Task: estimate the mBJ result for β-quartz GeO2 (remark: doubtful).
Answer: reciprocal of the direction-averaged inverse hole effective mass 5.518 m₀

Q: What does DFT-r2SCAN give for GeSi2O6 [C222] (remark: doubtful)?
A: The reciprocal of the direction-averaged inverse hole effective mass is 3.084 m₀.

Task: estimate the DFT-PBE result for GaIn2ScO6 [R3] (remark: doubtful).
Answer: reciprocal of the direction-averaged inverse hole effective mass 1.918 m₀

Q: What does DFT-r2SCAN give for Al2Ga3InN6 [Cm] (ε_biax = +1% in the (001) plane) (remark: doubtful)?
A: The reciprocal of the direction-averaged inverse hole effective mass is 0.647 m₀.